Calculated properties

Calculations on a surface Al atom (bonded to 3 N, and to C of the adsorbate; 0.2 Å above the adsorbate-free surface's top heavy atom) beside reacted SiHMe3 (split into C2H7Si (on Al and N) and CH3 (on Al)) on pristine AlN(10-10) (adsorption density 1.08 nm⁻²) with r2SCAN ΔSCF on r2SCAN+rVV10 geometries (remark: its lab check passed, but had no case like this; other products may be lower) yield a core-level Al 2p3/2 binding-energy shift (relative to the substrate's own line) of 0.38 eV, an initial-state part of the Al 2p3/2 shift (relative to the substrate's own line) of 0.20 eV and a final-state (screening) part of the Al 2p3/2 shift (relative to the substrate's own line) of 0.18 eV.